Calculated properties

Compound, Case, Functional, Remark, E_vac − E_VBM [eV]
MoO3, sheet, DFT-PBE, -, 8.49
MgZnAsCl, two-dimensional structure, DFT-HSE06, doubtful, 5.12
PtTe2, sheet, revPBE, -, 4.61
W2MoS4Se2, two-dimensional structure, DFT-PBEsol, doubtful, 5.87
tin selenide, "two-dimensional structure, +1.5% biaxial strain in its plane", HSE06@PBE, -, 4.68
germanium selenide, "two-dimensional structure, +3% biaxial strain in its plane", MS2, -, 4.81
LaYGeI2, two-dimensional structure, DFT-PBEsol, doubtful, 4.61
BiSbI6, two-dimensional structure, WC, -, 6.07